{"compound": "orthorhombic TiGeSi", "space_group": "Fdd2", "method": "GGA-PBEsol", "density of states N(E) averaged over approximately EF ± 0.2 eV [states/eV per atom]": 0.373}
{"compound": "hexagonal Ta2ZrN3(10-10) surface", "space_group": "P-62m", "system": "18.3 Å film", "method": "r²SCAN", "density of states N(E) averaged over approximately EF ± 0.2 eV [states/eV per atom]": 0.330}
{"compound": "monoclinic GeSi2C3", "space_group": "Cm", "system": "neutral missing Si atom (site 1 of 4), 36-atom cell", "method": "GGA-PBEsol", "density of states N(E) averaged over approximately EF ± 0.4 eV [states/eV per atom]": 0.226}
{"compound": "monoclinic HfZrNbTe6", "space_group": "Cm", "system": "atomically thin sheet, 2 layers", "method": "PBE+D3(BJ)", "average nearest-neighbor distance [Å]": 2.837, "out-of-plane distance between the outermost atoms [Å]": 10.32, "average layer spacing d_avg [Å]": 6.595}